DFT results

Formula	Symmetry	Case	Functional	Remark	Result
MgO	Fm-3m	vacancy of O, charge +1, spin 1/2, about Oh symmetry, nucleus: Mg with 6 O at 2.09 to 2.14 Å, 2.91 Å from the atom with the most spin, mean of 24 alike	DD-PBE0 on HSE06 geometries	-	CQ(²⁵Mg) 1.07 MHz; ∫(ρ↑ − ρ↓) dV over the atom's Voronoi cell 0.001 electrons
α-quartz silicon dioxide	-	magnesium–nitrogen complex (Mg(Si)–N(O)), charge +2, spin 1/2, about C1 symmetry, nucleus: Mg with 4 O at 1.82 to 2.14 Å, part of the defect, 2.88 Å from the atom with the most spin	HSE06	the sign means little, as η is near 1	CQ(²⁵Mg) 17.1 MHz; asymmetry parameter η 0.99
beta-silicon nitride	-	magnesium incorporated on the silicon sublattice (Mg(Si)), charge -1, spin 1/2, about Cs symmetry, nucleus: Mg with 4 N at 1.93 to 2.01 Å, part of the defect, 2.01 Å from the atom with the most spin	DD-PBE0 on HSE06 geometries	-	CQ(²⁵Mg) 8.81 MHz; ∫(ρ↑ − ρ↓) dV over the atom's Voronoi cell -0.001 electrons
α-aluminium oxide	-	magnesium incorporated on the aluminum sublattice (Mg(Al)), charge 0, spin 1/2, about C1 symmetry, nucleus: Mg with 6 O at 1.90 to 2.34 Å, part of the defect, 2.34 Å from the atom with the most spin	r2SCAN on HSE06 geometries	-	CQ(²⁵Mg) 8.28 MHz; ∫(ρ↑ − ρ↓) dV over the atom's Voronoi cell 0.003 electrons
monoclinic HfO2	P21/c	Mg on Hf's site next to interstitial H, charge 0, spin 1/2, about C1 symmetry, nucleus: Mg with 6 O at 2.04 to 2.31 Å and 1 H at 2.09 Å, part of the defect, 2.56 Å from the atom with the most spin	HSE06	this charge is never the stable one	CQ(²⁵Mg) -4.79 MHz; asymmetry parameter η 0.28; ∫(ρ↑ − ρ↓) dV over the atom's Voronoi cell 0.002 electrons; l = 0 projected spin population in the atom's PAW sphere -0.001 electrons